Simulation summary

With optB88-vdW//rev-vdW-DF2, we obtain for the reaction Ru(CH2CHCHCH2)(PhEt)* + O* → Ru(PhEt)* + CH2CHCHCH2O* on Ru(10-15) (PhEt: ethylbenzene) (remark: the same calculation in rev-vdW-DF2 missed its lab check; only an estimate, as no saddle converged) an E<sub>a</sub> relative to separately adsorbed reactants of 1.01 eV.